Computed values

formula	space group	functional	formation energy [eV/atom]
BeMgSiO₄	No. 82	r2SCAN meta-GGA	-2.9
BaAgO₅N	No. 20	r²SCAN+rVV10	-1.1
ZnFe₂N	No. 194	GGA-PBE	0.0
Ru₄Mo₂HoGe₂	No. 123	GGA-PBE	-0.3
aluminum orthoborate	No. 14	r2SCAN meta-GGA	-2.9
UThC₃	No. 199	GGA-PBE	-0.2
SrTlCs₂Br₅	No. 2	r2SCAN meta-GGA	-1.9
SnCsN	No. 216	vdW-DF3-opt2	-0.1
Yb₃P₂O₈	No. 166	r²SCANh	-3.1
Al₄NiSc	No. 63	GGA-PBE	-0.5
RhCo₂CaB₂	No. 65	r2SCAN meta-GGA	-0.4
SiAsH	No. 156	r2SCAN meta-GGA	0.0
PbPdF6	R-3	r2SCAN meta-GGA	-1.9
ScYGe	No. 129	r2SCAN meta-GGA	-0.8
cesium arsenic bromide	No. 164	r²SCAN+rVV10	-1.2
cesium tetraiodocadmate	No. 122	r²SCAN+rVV10	-1.3
RbSn	P42/nmc	r2SCAN meta-GGA	-0.4
Fe2F7	Imma	r²SCAN+U	-2.3
Ga₃Sr₂Li₁₄	No. 155	GGA-PBEsol	-0.1
BiPt₂	No. 227	r2SCAN meta-GGA	0.0
Nb2B5	C2/m	GGA-PBE	-0.6
Ga₂FeO₄ spinel	-	r²SCAN+rVV10	-1.9
NaPd2Tl	P63/mmc	r2SCAN meta-GGA	-0.2
LaCa₄Sb₄	No. 182	GGA-PBE	-0.9
RuNiSrB₂	No. 129	r2SCAN meta-GGA	-0.3
Bi₂MnTm₆	No. 189	r2SCAN meta-GGA	-0.5
TaSbO₃	No. 12	r²SCAN+D4	-2.3
Ca(HSO₄)₂·2H₂O	No. 2	r²SCAN+rVV10	-1.6
InAuK₂	No. 63	r2SCAN meta-GGA	-0.2
Bi2OS2	P4/nmm	optB86b-vdW	-0.8
Be₂Ni₅V	No. 123	r2SCAN meta-GGA	-0.3
Ga₂Ti₆B	No. 189	r2SCAN meta-GGA	-0.5